DFT results

CsZr₂Ti₃NbO₁₃ (P1̄, #2), gap: HSE06, wavelength: 589, thickness: 500 | r²SCAN with independent particles and HSE06's gap | difference in optical absorption threshold between polarizations: 0.28 eV | abs. coeff. (589 nm): 0.00 per μm | photovoltaic efficiency limit for an absorber thickness of 500 nm: 0.0 % | IPA optical dielectric constant: 3.46 | Abbe number (νd): 29.8
zinc orthosilicate-II | PBEsol, quasi-harmonic to first order | orientationally averaged linear TEC α at T = 300 K (GGA-PBEsol): 2.2 ppm/K | DFT-PBEsol average linear TEC in the range 300–1000 K: 3.7 ppm/K | average Grüneisen parameter at 300 K (PBEsol): 0.36 | PBEsol temperature derivative of pressure at constant volume at 300 K: 0.93 MPa/K; vs expt.: Zn2SiO4 (willemite, R-3): linear thermal expansion coefficient 3 10⁻⁶/K, Grüneisen parameter 0.52 (high-temperature limit, thermal expansion)
MnCoSn (Cmcm) | r²SCAN | magnetic moment per atom: 0.00 Bohr magnetons per atom; vs expt.: MnCoSn (Ni2In type, P63/mmc): saturation moment per atom 0.7 μB
CuVF₅ (C2/c, #15) | HSE06 | calculated E_gap: 2.37 eV
TlSbTe2 (P21/c) | r²SCAN+rVV10 | magnetic moment per atom: 0.00 Bohr magnetons per atom
ScInSb2B3N3Te6 (P3), (0001) surface | r²SCAN+rVV10 | surface energy per unit area: 0.16 J m-2
Sr3W2O9 (C2) | r²SCANh | calculated smallest valence-to-conduction band separation at the same k-point: 4.08 eV | theoretical density: 7.17 g/cc
Ni2GaAs (Pmc21) | r²SCAN | theoretical density: 8.09 g/cc | decomposition energy (negative if stable): 19 meV/atom | N(EF): 0.35 per eV per atom
Nb₃Bi (Pm3̄n, #223) | PBEsol | magnetic moment per atom: 0.00 Bohr magnetons per atom
FeCo₂Ni₃Pt₃ (Imm2, #44), (0 1 1)-oriented surface | r²SCAN | surface energy per unit area: 2.18 J m-2
yttrium cyanamide (C2/m, #12) | r²SCAN | magnetic moment per atom: 0.00 Bohr magnetons per atom
ZrTiInC (P6₃mc, #186) | PBEsol | theoretical density: 6.77 g/cc | decomposition energy (negative if stable): 33 meV/atom | N(EF): 0.28 per eV per atom
Nd₅Bi₃ (P6₃/mcm, #193) | r²SCAN+rVV10 | formation energy from the elements: -0.97 eV/atom
HoPt₇Ge₂ (I4/mmm, #139) | r²SCAN | theoretical density: 16.62 g/cc | decomposition energy (negative if stable): 10 meV/atom | N(EF): 0.28 per eV per atom
MgGeTeO₆ (P4₂nm, #102) | r²SCAN | decomposition energy (negative if stable): 6 meV/atom
delafossite copper aluminum dioxide (R3̄m, #166) | r²SCAN+U | theoretical density: 5.12 g/cc; vs expt.: density 5.104 g/cm³ (rhombohedral, X-ray)
CsRbBi2 (P21/c), temperature: 300 | HSE06 | phonon thermal conductivity along c at 300 K from Boltzmann transport calculations with the HSE06 hybrid functional: 0.22 W m⁻¹ K⁻¹
PbAl₂S₄ (Cccm, #66) | an optimally tuned hybrid (PBE-based) | optimally tuned short-range exact-exchange fraction: 30.3 % | Wannier spread Ω of the orbital used for tuning: 3.17 Å²
ScNiC₂ (Amm2, #38), (1 0 2)-oriented surface, no spin | PBEsol | surface energy per unit area: 1.79 J m-2
Cu3SeS2 (P-3m1) | G0W0 from r²SCAN | G0W0 electron lifetime at 2 eV: 8.0 fs | electron λ_inel (2 eV, G₀W₀): 1.4 nm | electron λ_inel (5 eV, G₀W₀): 1.4 nm | G0W0 hole lifetime at 2 eV: 2.2 fs | inelastic mean free path (IMFP) of 2 eV holes from G₀W₀: 0.2 nm
AlReO₄ (C2/m, #12) | r²SCAN | modulus of rigidity (G): 146 GPa | Young's modulus: 370 GPa
LiSiBS₄ (I4̄, #82) | r²SCAN | calculated E_gap: 3.46 eV
RbAgH₃ (I4/mmm, #139), (1 0 0)-oriented surface | r²SCAN+rVV10 | surface energy per unit area: 0.23 J m-2
hafnium oxysulfide (P2₁3, #198) | r²SCAN+rVV10 (remark: with a line 68% as strong at 255 cm⁻¹) | position of the strongest Raman peak between 120 and 400 cm⁻¹: 319 1/cm